{"formula": "Au3Ag", "sg": "Cmmm", "xc": "MACE-MPA-0 (machine-learned potential)", "V/N [Å^3/atom]": 18.0}
{"formula": "RbAuO2", "sg": "Cmcm", "xc": "TASK", "calculated bandgap energy [eV]": 2.30}
{"formula": "ScZr2Mg", "sg": "I-4m2", "xc": "DFT-r2SCAN", "remark": "without LO-TO splitting", "highest phonon wavenumber at q = 0 (without LO–TO splitting) [cm^-1]": 259}
{"formula": "sphalerite zinc telluride", "case": "+1.2% uniaxial strain along [001]", "xc": "PET-OMat-S (machine-learned potential)", "total energy per atom referenced to zero strain [meV atom⁻¹]": 0.491, "uniaxial stress σ (positive in tension) [GPa]": 0.409}